First-principles data

Task: estimate the r2SCAN meta-GGA result for Ba2Pt2H [Pmmn].
Answer: E_form -0.8 eV per atom

Task: estimate the r2SCAN meta-GGA result for HfNi2Si2 [I4/mmm].
Answer: volume 13 A^3/atom

Q: What does r2SCAN meta-GGA give for AlFeB [Cmcm, no. 63]?
A: The E_form is -0.2 eV per atom.

Task: estimate the r2SCAN+rVV10 result for Tl5OBr3 [I4/mcm].
Answer: net magnetization 0.0 μ_B/atom

Task: estimate the r2SCAN meta-GGA result for the (001) surface of BaAl2 [P4/nmm].
Answer: E_surf 0.2 J m⁻²

Q: What does r2SCAN+rVV10 give for ReTaO6 [C2, no. 5]?
A: The volume is 13 A^3/atom.

Q: What does r2SCAN meta-GGA give for Al2PdLa [Cmcm, no. 63]?
A: The computed Eg is 0.0 eV.

Task: estimate the r2SCAN meta-GGA result for IrNiTb2 [Pmc21, no. 26].
Answer: volume 21 A^3/atom

Q: What does r2SCAN meta-GGA give for H_i in B2 PdLu?
A: The E_bind (single H interstitial) is 0.18 eV, the V(host + one H atom) − V(host) is 2.4 Å^3 and the change in total cell magnetisation on addition of one hydrogen atom is 0.00 μB.

Q: What does r2SCAN+rVV10 give for Cu2ThSb2 [P-3m1, no. 164]?
A: The computed Eg is 0.0 eV.

Q: What does r2SCAN+rVV10 give for BiTa9 [Pmmn, no. 59]?
A: The density is 15.38 g/cm3, the energy above the convex hull of competing phases is 91 meV/atom, the cohesive energy of the solid is 7.67 eV per atom and the density of states at the Fermi energy is 1.10 per eV per atom.

Q: What does our DFT code (r2SCAN) give for Be-doped (10^19.5 cm⁻³) GaAs alloyed with 45% AlAs and grown at 900 °C with an anion share of 0.65 (remark: in holes, at the solubility limit)?
A: The log10 of the maximum achievable doping in cm⁻³ is 20.45.

Task: estimate the r2SCAN meta-GGA result for AlMoSi [P3212, no. 153].
Answer: volume 14 A^3/atom

Q: What does r2SCAN+rVV10 give for La3AsS3 [R3c, no. 161]?
A: The E_form is -2.3 eV per atom.

Q: What does r2SCAN meta-GGA give for FeBrCl [P2221]?
A: The net magnetization is 0.0 μ_B/atom.

Task: estimate the DD-r2SCANH with spin-orbit coupling result for CsLaTiO4 [Pnma].
Answer: DD-r2SCANH minimum direct gap minus fundamental gap 0.01 eV

Q: What does r2SCAN+rVV10 give for the (0001) surface of Pt2Ba [P6/mmm, no. 191]?
A: The E_surf is 1.2 J m⁻².

Task: estimate the VASP (PBEsol) result for aluminum-doped 4H-SiC with a doping concentration of 10^20.1 cm⁻³, grown at 1425 °C and anion share 1 (remark: in holes, at the solubility limit).
Answer: log10 of the maximum achievable doping in cm⁻³ 19.24

Task: estimate the r2SCAN+rVV10 result for InLiGeO4 [P4122, no. 91].
Answer: E_form -2.0 eV per atom

Task: estimate the GGA-PBE result for CrB-type IrTh.
Answer: volume 24 A^3/atom

Task: estimate the r2SCAN+rVV10 result for AlMg2TeI5 [Cm, no. 8].
Answer: net magnetization 0.0 μ_B/atom

Q: What does VASP (PBEsol) give for Ta-doped WSe2 (10^20.7 cm⁻³) grown at 1100 °C with an anion share of 0.5?
A: The log₁₀ of the hole density in cm⁻³ is 20.70 and the dopant chemical potential relative to saturation is -0.369 eV.

Task: estimate the r2SCAN meta-GGA result for LiSrPd [Immm].
Answer: net magnetization 0.0 μ_B/atom

Task: estimate the r2SCAN meta-GGA result for ordered K0.8Li1.2O [I4/mmm, no. 139].
Answer: E_form -1.6 eV per atom